Calculated properties

Q: What does ωB97M-V//ωB97X-D3(BJ) give for gaseous PdCl2(cod) (name: dichloro(1,5-cyclooctadiene)palladium) (remark: not checked against measurements)?
A: The IE_v is 9.10 eV, the adiabatic ionization potential is 8.59 eV, the electron affinity (vertical) is 1.27 eV, the AEA with rearrangement upon electron attachment is 2.13 eV and the vertical electron detachment energy of the rearranged anion is 3.38 eV.

Task: estimate the B2GP-PLYP-D3(BJ)//ωB97X-D3(BJ) result for the gas-phase ion-pair formation e⁻ + MoCl4(NMe2) → MoCl4⁻ + NMe2⁺ (rearranged) + e⁻ (remark: not checked against measurements; spin-contaminated).
Answer: E$_{th}$ (thermochemical, 0 K) 4.95 eV

Task: estimate the rev-vdW-DF2 result for an ordered monolayer of the alkyne C12H5F17 (R-C≡CH → RCC* + ½ H2, R = 1H,1H,2H,2H-perfluorodecyl) on clean RuAl(110) (Γ = 2.28 molecules nm⁻², 2/cell) (remark: this kind of calculation missed its lab check; r2SCAN+rVV10's magnetism here may be an artefact).
Answer: film thickness from the topmost atom of the uncoated substrate to the topmost atom of the monolayer, ignoring hydrogen 10.7 Å

Q: What does RPBE//rev-vdW-DF2 give for the reaction Ti(CH3NCH2)(N(CH3)2)Cl2* → Ti(N(CH3)2)Cl2* + CH3NCH2* on Si-terminated C49-TiSi2(021) (axes a < c < b) (remark: this method puts whole depositions too far uphill)?
A: The energy of reaction with all species adsorbed separately is -0.22 eV.

Q: What does ωB97M-V//ωB97X-D3(BJ) give for the gas-phase dissociation MoF5(NiPr2)⁺ → MoF5⁺ + NiPr2 (remark: not checked against measurements; the ion is at best metastable)?
A: The ΔE$_{diss}$(0 K) is 2.98 eV.

Q: What does DFT-HSE06 give for a C vacancy paired with a C vacancy in cubic diamond (carbon) (spin-polarized, total moment 2 μB at charge state 0 and 1 μB at charge state -1) (remark: the spin is unsure; may be a broken-symmetry spin state)?
A: The mass-weighted structural difference ΔQ = (Σ m$_i$ ΔR_i²)^½ between charge states 0 and -1 is 0.38 amu^½ Å and the largest atomic displacement between the 0 and -1 charge states is 0.06 Å.

Q: What does DFT-r2SCAN give for the bound N–vacancy pair, with the vacancy on the C site, in W$_2$C (tungsten hemicarbide) (space group P-31m) (lowest-energy C site, N coordinated by 6 W, vacancy formation energy included, N referenced to N$_2$ gas and C to the pure element) (remark: not checked against measurements)?
A: The dissolution energy neglecting zero-point vibrations is -0.10 eV and the E$_{sol}$ (with ZPE) is -0.07 eV.

Q: What does DD-PBE0 on HSE06 geometries give for a P-for-Si substitution paired with a S-for-O substitution in α-quartz silicon(IV) oxide (charge 0, spin 1/2, about C1 symmetry, nucleus: Si with 4 O at 1.61 to 1.63 Å, 3.09 Å from the atom with the most spin) (remark: this charge is never the stable one)?
A: The net unpaired spin inside the atomic Voronoi polyhedron is 0.003 electrons.

Q: What does DD-r2SCAN give for In on Hf's site next to Mg on Hf's site in monoclinic HfO2 (space group P21/c) (in its lowest form at each charge) (remark: not checked against measurements)?
A: The lowest principal elastic dipole moment at charge -1 and E$_F$ = E$_v$ (positive sign: defect expands the lattice) is -3.8 eV, the middle of the three eigenvalues of the elastic dipole P, charge state q = -1, Fermi level pinned at the VBM, P > 0 for expansion is 3.0 eV and the largest principal elastic dipole component, q = -1, Fermi level referenced to and set at the VBM (positive sign for lattice dilation) is 11.0 eV.

Task: estimate the ωB97X-D3(BJ) result for the gas-phase oxidative-addition pathway from Pt(CH$_2$CHCH$_2$)$_2$ + SiH$_4$ to PtH(CH$_2$CHCH$_2$)$_2$(SiH$_3$).
Answer: change in entropy from reactants to products at 298 K and 1 bar -130.3 J/(mol K) and reaction zero-point energy change ΔE$_{ZPE}$ 9.5 kJ/mol

Task: estimate the DD-PBE0 on HSE06 geometries result for a Ga antisite on the P site in 3C-gallium monophosphide (-1 charge state, S = 1/2, symmetry close to Cs).
Answer: spin population summed over all Ga atoms 0.64 electrons and spin population summed over all P atoms 0.36 electrons

Task: estimate the DFT-r2SCAN result for a vacancy of O next to interstitial H in wurtzite BeO (space group P63mc) (charge +1) (remark: the H fills the vacancy).
Answer: mean Bader charge per atom for 3 Be atoms lying 1.8 Å from the defect center 1.71 e, Bader charge on a single Be atom at 1.9 Å from the defect centre 1.71 e and mean Bader charge per atom for 11 O atoms lying 2.7 Å from the defect center -1.73 e

Task: estimate the PBEsol on HSE06 geometries result for a La-for-Zr substitution paired with a W-for-Hf substitution in ordered Hf$_{0.5}$Zr$_{0.5}$O$_2$ (space group Pc) (polar orthorhombic phase, Hf and Zr in alternate (001) planes, charge 0, spin 1/2, about C1 symmetry, nucleus: O with 1 W at 1.98 Å, 2 Zr at 2.15 to 2.27 Å and 1 Hf at 2.38 Å, 1.98 Å from the atom with the most spin).
Answer: a$_{iso}$(¹⁷O) 1.73 MHz, anisotropic part b of the ¹⁷O hyperfine interaction (A∥ = a$_{iso}$ + 2b) -4.36 MHz, eQV_zz/h at the ¹⁷O nucleus -2.29 MHz and net unpaired spin inside the atomic Voronoi polyhedron 0.032 electrons

Q: What does transition-state theory on PBEsol with r2SCAN+rVV10's prefactor give for an adsorbed Pt monomer on compressively strained W(110) (3%, biaxial) (remark: not checked against measurements)?
A: The single-path hopping rate in the most favourable direction at 25 °C is 6.2 s⁻¹, the single-path hopping rate in the most favourable direction at 100 °C is 1100 s⁻¹, the single-path hopping rate in the most favourable direction at 250 °C is 410000 s⁻¹ and the single-path hopping rate in the most favourable direction at 400 °C is 1.1e+07 s⁻¹.

Q: What does DFT-r2SCAN give for a Ge-for-Y substitution paired with a N-for-O substitution in cubic yttrium sesquioxide (charge +3, C1 symmetry, local vibrational mode: the highest of 2, mainly a stretch of O-N) (remark: its lab check passed, but had no case like this)?
A: The harmonic wavenumber shift Δν for ¹⁵N-for-¹⁴N substitution at the defect's nitrogen atom is -18.6 cm^-1 and the ¹⁶O → ¹⁸O isotope shift of the harmonic frequency for an O atom 1.37 Å from the defect N atom is -29.0 cm^-1.

Task: estimate the DD-PBE0 on HSE06 geometries result for an As-for-N substitution paired with a P-for-N substitution in wurtzite gallium mononitride (space group P6$_3$mc) (charge +1, spin 1/2, about C1 symmetry, nucleus: Ga with 3 N at 1.92 to 1.93 Å and 1 As at 2.29 Å, 2.29 Å from the atom with the most spin, the lower in isotropic coupling's size of 2 such) (remark: the isotropic part lacks core polarization).
Answer: ⁶⁹Ga isotropic hyperfine coupling -28.4 MHz and Ga-69 dipolar hyperfine constant A$_{dip}$ (A∥ = A$_{iso}$ + 2A_dip) -1.21 MHz

Task: estimate the DFT-r2SCAN result for an O atom (bonded to 4 Ga; to 3 Ga without the defect; 3.85 Å from the defect) at an O vacancy (charge +2; the missing O was bonded to 2 Ga and 1 Zn; nearest metals Ga at 1.6 Å, Ga at 2.4 Å, Zn at 2.8 Å, Ga at 3.4 Å and Ga at 3.6 Å) in amorphous Ga-Zn-O with Ga:Zn = 5:1 (remark: such values missed their lab check; a learned potential made the glass).
Answer: C_Q(¹⁷O) 2.18 MHz and EFG asymmetry parameter η 0.77

Task: estimate the LC-ωPBE result for a Si dangling bond (backed by one Ge, one O and one Si) near the interface of HfO$_2$/SiO$_2$ on Si$_{0.5}$Ge$_{0.5}$(001) strained to Si (0.4 Å into the Si0.5Ge0.5 from interface 4, the lower (001) face of Si0.5Ge0.5 against SiO2, total charge 0, reaction: among the atoms of Si• + HF, a step that breaks Hf-F and forms Si-F) (remark: one path at one site in one model; a more direct path may be much lower; not checked against measurements).
Answer: TS energy referenced to the separated reactants, neutral dangling bond and gas-phase HF -0.11 eV

Task: estimate the DFT (LDA) result for Zr-doped PbTiO$_3$ perovskite (6 Zr replacing Ti per 8 f.u.) (single quasirandom atomic arrangement, relaxed to σ$_{ij}$ = 0) (remark: not checked against measurements).
Answer: formation energy relative to 0.25 perovskite PbTiO$_3$ + 0.75 perovskite PbZrO$_3$ 36.9 meV per formula unit

Task: estimate the r2SCAN+rVV10 result for the reaction W-O + HCl → W-Cl + H-O of one molecule with one W-O bond in amorphous WO3 (at one 1.7 Å bond picked for a low transition state, with the attacked W bonded to 4 O, and the leaving O to 1 W) (remark: a learned potential made the glass; other bonds change too; its cells are open ones, with large voids; the molecule splits at another bond first; the attacked bond doesn't fully break).
Answer: zero-point vibrational energy correction to the reaction energy (isolated molecule and bare glass as reactants) 0.13 eV

Q: What does HISS give for a Sc-for-Al substitution paired with a H interstitial defect in wurtzite aluminium nitride (total magnetic moment 0 μB for q = +1 and 1 μB for q = 0, metastable configuration at q = 0) (remark: one charge is never the lowest (negative U); the carrier changes its orbital on the way; such barriers missed their lab check, and real ones can be far lower)?
A: The E$_b$ (Marcus), electron capture, q = +1 is 0.01 eV.

Q: What does PBEsol ΔSCF on r2SCAN+rVV10 geometries give for a C atom (bonded to 2 H, C and S) of intact adsorbed EtSH on pristine In$_{0.5}$Ga$_{0.5}$As(110) (coverage = 0.69/nm2) (remark: not checked against measurements; the alloy is an ordered stand-in)?
A: The C 1s CLS relative to C bonded to 2 H, C and S in gas-phase ethanethiol is -1.11 eV.

Q: What does r2SCAN+rVV10 give for an O vacancy near the interface of GeO2 on Ge(001) (5.1 Å into the amorphous GeO2 from interface 2, total charge 0, reaction: Ge-Ge + a free H atom → Ge• + H-Ge, or a bridge of H) (remark: one path at one site in one model; the start was held apart, and is no minimum; a doubtful saddle; may include a change elsewhere in the stack; no saddle lies above both ends; not checked against measurements)?
A: The E$_{TS}$ − E$_{IS}$ is 0.00 eV.

Task: estimate the DD-PBE0 on HSE06 geometries result for a Mg-for-Si substitution paired with a Ti-for-Si substitution in 4H-carborundum (4H polytype, charge 0, spin 1, on the quasi-cubic site of Si and the quasi-cubic site of Si, about C1 symmetry, nucleus: Ti with 4 C at 1.91 to 2.03 Å, part of the defect, 4.98 Å from the atom with the most spin) (remark: transition-metal guests' couplings missed their lab check; the ground state is unsure; the orbital term is left out, and may be large).
Answer: ⁴⁷Ti anisotropic hyperfine coupling b (A∥ = a + 2b) 0.25 MHz